Calculated properties

1. diamond cubic elemental silicon (Fd-3m), (Va(Si) + O(i)) complex, in its lowest form at each charge: HSE06 hybrid DFT (remark: a charge isn't stable at this strain) thermodynamic transition level 0/-1 above the valence band edge for -2% biaxial strain on (001), in the most stable defect orientation 1.031 eV